First-principles data

PBEsol on rescaled r2SCAN geometries gives an unsupported nanowire of diameter 0.83 nm with its axis along [100], made of Ta2Si [I4/mcm] (Ta14Si7 per period, 21 atoms in total) (remark: functionals differ widely on its moments) a largest atomic magnetic moment of 0.00 μB.
DFT-HSE06 predicts that scandium incorporated on the hafnium sublattice adjacent to aluminum incorporated on the hafnium sublattice in ZrHfO4 [Pc] (polar orthorhombic phase, Hf and Zr in alternate (001) planes, charge -1, spin 1/2, about C1 symmetry, nucleus: Sc with 7 O at 2.04 to 2.58 Å, part of the defect, 2.58 Å from the atom with the most spin) (remark: not checked against measurements; this charge is never the stable one) has a quadrupole coupling eQVzz/h of ⁴⁵Sc of -20.0 MHz and a field-gradient asymmetry η of 0.70.
harmonic transition-state theory on rev-vdW-DF2 gives Rh(PF3)(ads) → Rh(ads) + PF3(ads) on Rh(100) (remark: this method missed its lab check on barriers; a ligand is bound by another atom than usual; the saddle is mainly another motion than the bond's breaking) a log10 of the forward rate constant in s⁻¹ (200 °C) of 12.0, a log10 of the forward rate constant in s⁻¹ (300 °C) of 12.0 and a log10 of the forward rate constant in s⁻¹ (400 °C) of 12.0.
DFT-HSE06 predicts that beryllium incorporated on the boron sublattice adjacent to beryllium incorporated on the boron sublattice in h-BN [P6_3/mmc] (charge -1, S = 1/2, close to C2 site symmetry, experimental lattice parameters) has a net spin on all the B atoms of 0.02 electrons, a net spin on all the Be atoms of 0.04 electrons and a net spin on all the N atoms of 0.94 electrons.